Computed values

Q: What does r²SCAN+rVV10 give for Ga-doped rutile TiO2 with 2 Ga replacing Ti and 1 O vacancy per 8 formula units (lowest arrangement found, (110) film clamped to the lattice of MoO2, space group P1) (remark: not checked against measurements; for one orientation of the dopants)?
A: The share of O in the valence band edge is 0.96, the share of Ti in the conduction band edge is 0.87 and the share of O in the conduction band edge is 0.10.

Q: What does RPBE on rescaled rev-vdW-DF2 geometries give for subsurface hydrogen occupying an interstitial position in Ru(0001) (1.7 H atoms/nm², most stable site 2.15 to 4.3 Å deep) (remark: the same calculation in rev-vdW-DF2 missed its lab check on pure metals)?
A: The absorption energy (H taken from gaseous ½ H2, negative if exothermic) is 0.49 eV and the energy relative to H on the surface is 0.95 eV.

Task: estimate the RPBE-D3//r²SCAN+rVV10 result for Si2Cl6 adsorbed on silicon (100)-(2×1) terminated with one F per dimer atom (coverage 0.85 per nm², intact) (remark: not checked against measurements).
Answer: adsorption energy (negative if bound) -0.33 eV

Q: What does LAK on r²SCAN geometries give for a Zn atom (neighbours O at 1.90, 2.05 and 2.07 Å; H at 1.74 Å; nearest metal Zn at 2.83 Å; 1.74 Å from the defect) at an O vacancy holding one H (charge 0; as H on metal; the missing O was bonded to 1 In, 1 Ga and 1 Zn; nearest metals Ga at 1.9 Å, In at 2.0 Å, Zn at 2.3 Å, In at 2.8 Å and Ga at 3.0 Å) in amorphous In-Ga-Zn oxide (In:Ga:Zn = 3:2:1) (remark: a learned potential made the glass; it may ionize in a larger cell; this form is never the stable one in HSE06)?
A: The net s spin on the atom (in its PAW sphere) is 0.008 electrons, the net p spin on the atom (in its PAW sphere) is 0.008 electrons and the net d spin on the atom (in its PAW sphere) is 0.002 electrons.

Q: What does DD-RSH-CAM give for As_N in hexagonal boron nitride (remark: a charge may not be stable)?
A: The transition level above valence band (+2/+1) is 0.03 eV and the transition level below conduction band (+2/+1) is 6.70 eV.

Q: What does rev-vdW-DF2 give for the reaction SiH2I2* → SiH2I* + I* on Co/Si-terminated CoSi(100) (remark: this method missed its lab check; it probably has a faster way to split)?
A: The energy of the transition state relative to the gas-phase reactant is -2.40 eV.

Task: estimate the DFT-r2SCAN result for an O atom (bonded to 1 Ga and 2 Zn; 3.62 Å from the defect) at an O vacancy (charge +2; the missing O was bonded to 1 In, 2 Ga and 1 Zn; nearest metals Ga at 2.4 Å, Zn at 2.5 Å, In at 2.5 Å, Ga at 2.8 Å and Ga at 3.6 Å) in amorphous In-Ga-Zn oxide (In:Ga:Zn = 1:2:1) (remark: such values missed their lab check; a learned potential made the glass).
Answer: quadrupole coupling C_Q of ¹⁷O 5.73 MHz and field-gradient asymmetry η 0.27

Task: estimate the r²SCAN+rVV10 result for ZrO2 (polar orthorhombic Pca2₁) doped with Gd on 6.25% of the cation sublattice and charge-balanced by vacancies on 1.56% of O sites (clamped to the polar phase's (001) plane at -3% biaxial strain, in its own lowest orientation, one quasi-random Zr30Gd2O63 cell).
Answer: effective coordination number of Gd 6.8, mean bond length of Gd 2.309 Å, effective coordination number of Zr 6.6, mean bond length of Zr 2.133 Å, effective coordination number of O 3.4 and mean bond length of O 2.137 Å

Q: What does DFT-r2SCAN give for an O atom (bonded to 2 In and 1 Ga at 1.84 to 2.19 Å) in amorphous InGaZnO4 (cooled at 3 K/ps) (defect-free, quenched sample 4) (remark: such values missed their lab check; a learned potential made the glass)?
A: The quadrupole coupling C_Q of ¹⁷O is 4.28 MHz and the field-gradient asymmetry η is 0.38.

Task: estimate the ωB97X-D3(BJ) result for gaseous SiMe3(CF3)⁺ (doublet, cation of: trimethyl(trifluoromethyl)silane).
Answer: zero-point energy 3.391 eV

Task: estimate the r²SCAN ΔSCF on r²SCAN+rVV10 geometries result for a surface Al atom (bonded to 3 O, and to Cl of the adsorbate; 0.5 Å above the adsorbate-free surface's top heavy atom) beside reacted SnCl4 (split into Cl3Sn (on Al and O) and Cl (on Al)) on pristine α-Al2O3(0001) (coverage 0.73 per nm²) (remark: its lab check passed, but had no case like this; other products may be lower).
Answer: core-level Al 2p3/2 binding-energy shift (relative to the substrate's own line) -0.80 eV, initial-state part of the Al 2p3/2 shift (relative to the substrate's own line) -1.11 eV and final-state (screening) part of the Al 2p3/2 shift (relative to the substrate's own line) 0.31 eV

Task: estimate the transition-state theory on r²SCAN+rVV10 (no better than guessing on published processes) result for the initial uptake of MoO2Br2 with no inhibitor on Cu2O(100) model of Cu native oxide with 5.6 bridging OH nm⁻² compared with amorphous SiO2 with 4.1 OH nm⁻² (precursor at 10 Pa) (remark: this method missed its lab check on sticking probabilities; first steps on ideal surfaces, not a film's selectivity; one patch of a glass that a learned potential made; the limits are for a further step that takes 1 s or no time; the slab has a lower form; this approach missed its lab check on selectivity).
Answer: lower limit of log10 of the uptake rate on oxidised Cu over that on SiO2 (250 °C) 2.2, lower limit of log10 of the uptake rate on oxidised Cu over that on SiO2 (400 °C) 2.6, lower limit of log10 of the uptake rate on oxidised Cu over that on SiO2 (550 °C) 2.4, upper limit of log10 of the uptake rate on oxidised Cu over that on SiO2 (250 °C) 4.6, upper limit of log10 of the uptake rate on oxidised Cu over that on SiO2 (400 °C) 4.5 and upper limit of log10 of the uptake rate on oxidised Cu over that on SiO2 (550 °C) 4.0

Q: What does rev-vdW-DF2 give for P-doped stepped Mo(321) (one dopant atom on the Mo site 2.3 Å below the surface)?
A: The height of P above the clean surface's top atoms is -2.62 Å, the displacement of P from the lattice site is 0.29 Å, the distance from P to the nearest Mo is 2.37 Å, the Bader charge of P is -0.79 e and the largest displacement of a host atom is 0.41 Å.

Q: What does ωB97X-D3(BJ) give for gaseous Ta(O)Me (name: methyloxotantalum)?
A: The Ta-O distance is 1.696 Å, the Ta-C distance is 2.122 Å and the C-Ta-O angle is 107 degrees.

Q: What does PBE0-D3(BJ)/SMD//B3LYP-D4 give for Si–C bond cleavage in the SiC or SiCO cluster model Si(OH)3-CH2SiH3 by NH2O⁻ in aqueous solution (3 further explicit waters, etchant at 1 mol/L, associative path) (remark: this method missed its lab check)?
A: The Gibbs energy of the reactant complex relative to the separated reactants (25 °C) is -27.6 kJ/mol, the Gibbs energy of the first transition state relative to the separated reactants (Si-O forms, 25 °C) is 23.2 kJ/mol, the Gibbs energy of the intermediate relative to the separated reactants (adduct, 25 °C) is 17.8 kJ/mol, the Gibbs energy of the second transition state relative to the separated reactants (Si-C breaks and H transfer, 25 °C) is 105.6 kJ/mol and the Gibbs energy of the product complex relative to the separated reactants (25 °C) is -79.8 kJ/mol.

Q: What does PBE0-D3(BJ)/SMD//B3LYP-D4 give for aqueous-phase Si–O bond scission in the SiO2 cluster model Si(OSiH3)2F-OSiH3 by HO2⁻ without O–O cleavage in the anion (3 further explicit waters, etchant at 1 mol/L, associative path) (remark: this method missed its lab check)?
A: The Gibbs energy barrier at 25 °C (largest rise from the reactants or any minimum reached first, even off the path) is 64.9 kJ/mol and the log10 of the Eyring rate per bond in s⁻¹ (25 °C, 1 mol/L of etchant) is 1.4.